Computed values

Al self-diffusion along the Σ5 (210)[001] symmetric tilt boundary in fcc Al | RPBE (remark: the same calculation in r2SCAN missed its lab check; may depend on the cell's width) | migration energy of the Al self-interstitial atom (SIA) in the [1$\bar{2}$0] direction 0.55 eV